First-principles data

We ran PBEsol+U on Fe incorporated on the Si sublattice in chalcopyrite cadmium silicon arsenide (doped with 25% iron) and found that its total spin magnetic moment of the cell is 4 μB and its largest single-site spin moment (m_max) is 3.545 μB.

When Te substituting for Sb (site 3 of 3) in In2Ga2AsSb3 [Pm] (1 in 12) is calculated with PBEsol (remark: doubtful), the total spin magnetic moment of the cell is 0.329 μB and the largest single-site spin moment (m_max) is 0.024 μB.

We ran LDA on Ag substituting for Ca in CaCdC2O6 [R-3] (1 in 4) and found that its total spin magnetic moment of the cell is 0.998 μB and its largest single-site spin moment (m_max) is 0.363 μB.

When Bi incorporated on the Ba sublattice in cubic perovskite barium zirconate (1 out of 8) is calculated with r2SCAN (remark: doubtful), the total spin magnetic moment of the cell is 0.181 μB and the largest single-site spin moment (m_max) is 0.038 μB.